Calculated properties

- amorphous InGaZnO4 quenched at 270 K/ps, Ga atom (bonded to 4 O at 1.78 to 1.89 Å), sample 1, generated by quenching, no defect introduced: r²SCAN with semicore states (remark: such values missed their lab check; a learned potential made the glass) quadrupole coupling C_Q of ⁷¹Ga -20.2 MHz